DFT results

GaAl2P3 in Imm2 by PBEsol (remark: without LO-TO splitting) -> ω_max(Γ) 440 cm⁻¹
HgPt3Al8 in Pm-3m by r2SCAN+rVV10 -> average volume per atom 17.7 Å³/atom